Simulation summary

Sc5SiSe4S (C2/m), -2% biaxial strain in the (001) plane by PBEsol => DOS within ~0.4 eV of EF 0.225 states/eV per atom, strain-induced change in total energy 9.600 meV per atom, mean in-plane stress (negative in compression) -3.758 GPa
Ba₂PdHg₃Ga₄ (P-4m2) by r2SCAN => E_form -0.47 eV/atom
Hg₂Zn₅S₅Se₂ (R3m) by Stillinger-Weber (force field) => average volume per atom 22.1 Å3/atom
MoCo₃ (P-6m2) by rVV10 => DOS within ~0.2 eV of EF 1.140 states/eV per atom, average electron speed at the Fermi level 2.881 10⁵ m/s, electron spin polarization in an energy window around EF -33.24 %, largest atomic spin magnetic moment 1.696 μ_B, magnetocrystalline anisotropy energy (positive for an easy axis) 0.102 meV per atom, magnetocrystalline anisotropy energy per unit volume (positive values favor an easy axis) 1.314 MJ/m³